crystal, space group, theory, remark, ΔH_mix relative to PdPtSn (P21/m) and NiPtSn (P21/m) [meV/atom]
NiPdPt2Sn2, Pm, PET-OMat-S (machine-learned potential), doubtful: a label or description may not fit the structure that was computed, 21.83